First-principles data

Task: estimate the LDA result for a neutral Mg-site vacancy (V_{Mg}) in Mg2NiIn8 [P4/mmm] (33-atom cell, μ_i = μ_i(pure element)) (remark: doubtful: it includes the strain energy of another functional's geometry).
Answer: formation energy 0.43 eV

Q: What does HSE06 give for a neutral Ni-site vacancy (V_{Ni}) (next to 2 Ni, 2 Pd and 6 Si) in PdNi7Ge2Si6 [Pm] (32-atom cell, μ_i = μ_i(pure element)) (remark: doubtful: it includes the strain energy of another functional's geometry)?
A: The formation energy is 2.41 eV.

Q: What does PBEsol give for a neutral Fe-site vacancy (V_{Fe}) in CaLaFe2O6 [R32] (40-atom cell, μ_i = μ_i(pure element))?
A: The formation energy is 3.01 eV.

Task: estimate the r²SCAN result for neutral H at an interstitial site (H_{i}) in Al3As2Sb [Pm] (48-atom cell, μ_i = μ_i(pure element)).
Answer: formation energy 1.65 eV

Q: What does SevenNet-0 (machine-learned potential) give for a neutral N-site vacancy (V_{N}) (next to 6 In) in YSc2In3N6 [P4/mmm] (48-atom cell, μ_i = μ_i(pure element))?
A: The formation energy is 1.15 eV.

Q: What does rVV10 give for a neutral Ta-site vacancy (V_{Ta}) in TaPt2S3Se3 [P3m1] (36-atom cell, μ_i = μ_i(pure element))?
A: The formation energy is 2.67 eV.

Q: What does SevenNet-l3i5 (machine-learned potential) give for a neutral Zn-on-Be antisite (site 1 of 2) in Be2Cd2Zn3S7 [Cm] (42-atom cell, from the pure elements)?
A: The formation energy is 0.35 eV.

Q: What does PBEsol+D3(BJ) give for a neutral O-site vacancy (V_{O}) (site 1 of 5) in Lu2GeSiO7 [Cm] (33-atom cell, μ_i = μ_i(pure element)) (remark: doubtful: it includes the strain energy of another functional's geometry)?
A: The formation energy is 3.92 eV.

Q: What does HSE06 give for a neutral Al interstitial in MgAl2Se4 [I-4] (35-atom cell, from the pure elements) (remark: doubtful: it includes the strain energy of another functional's geometry)?
A: The formation energy is 3.31 eV.

Q: What does PBEsol give for a neutral Te-site vacancy (V_{Te}) (next to 3 Cd and 1 Mg) in Mg3Cd3S4Te2 [Cm] (36-atom cell, μ_i = μ_i(pure element))?
A: The formation energy is 1.63 eV.

Q: What does PBEsol give for neutral C at an interstitial site (C_{i}) in TaNi4Cu [F-43m] (24-atom cell, μ_i = μ_i(pure element))?
A: The formation energy is 2.10 eV.

Task: estimate the HSE06 result for a neutral Mg-site vacancy (V_{Mg}) in Ra2MgSb2 [Ibam] (30-atom cell, μ_i = μ_i(pure element)) (remark: doubtful: it includes the strain energy of another functional's geometry).
Answer: formation energy 2.56 eV

Q: What does PBEsol give for a neutral Ge interstitial in Ca2Ir3PdGe4 [P-4m2] (30-atom cell, from the pure elements)?
A: The formation energy is 1.99 eV.

Q: What does MS-PBEl give for a neutral Ti-on-Ta antisite in Ti5TaIr2 [P-4m2] (32-atom cell, from the pure elements) (remark: doubtful: it includes the strain energy of another functional's geometry)?
A: The formation energy is -0.03 eV.

Task: estimate the HSE06 result for a neutral Se-on-S antisite (Se_{S}) (site 2 of 2) in Pb7S3Se4 [C2/m] (42-atom cell, μ_i = μ_i(pure element)).
Answer: formation energy -0.06 eV

Q: What does HSE06 give for a neutral Ti-site vacancy (V_{Ti}) (11-fold site) in Ti6AuAs2 [P31m] (27-atom cell, μ_i = μ_i(pure element)) (remark: doubtful: it includes the strain energy of another functional's geometry)?
A: The formation energy is 1.88 eV.